We ran TASK on r²SCAN geometries on hexagonal GaN (P63mc) with Zn substituting for 6.25% of the Ga atoms (2.7×10²¹ cm⁻³) (periodic dopants in the neutral charge state, lattice vectors of the r2SCAN-relaxed undoped host, spin-orbit effects omitted) (remark: not checked against measurements) and found that its Fermi level below the valence band edge (undoped host with as many holes in rigid bands) is 0.276 eV and its density of states at the Fermi level (undoped host with as many holes in rigid bands) is 1.5e+22 per eV per cm³.
When an arsenic substitutional on aluminum (As_Al) in wurtzite AlN [P6_3mc] (neutral defects, 1 × 10²⁰ cm⁻³, directionally averaged) is calculated with PBEsol (partly with r²SCAN force constants) + T-matrix and Boltzmann transport (remark: the same calculation in r2SCAN missed its lab check), the lattice thermal conductivity at 200 K is 142 W/(m K), the lattice thermal conductivity at 400 K is 86.6 W/(m K) and the lattice thermal conductivity at 600 K is 64.4 W/(m K).
When the asymmetric Σ17 (1 -5 5)/(-7 -1 1) boundary between fluorite CoSi2 grains misoriented by 61.9° with oxygen in interstitial boundary sites (site ranked 70 of 77 by stability with a machine-learned interatomic potential (1 = most stable), 0.99 solute atoms/nm²) is calculated with RPBE (remark: not checked against measurements; may depend on the cell's size), the segregation energy from its most stable site in bulk CoSi2 (negative if bound) is 0.56 eV.
When rock salt GaN with Yb on 25% of the cation sites (stress-free, one quasi-random Ga36Yb12N48 cell) is calculated with r²SCAN+rVV10, the volume per cation site is 21.38 Å³.